Computed values

Within WC, Sc6B2InSn [Fm-3m] (remark: doubtful: it includes the strain energy of another functional's geometry) is found to have a mixing energy relative to Sc3BSn and Sc3BIn in the Pm-3m structure of -6.466 meV per atom.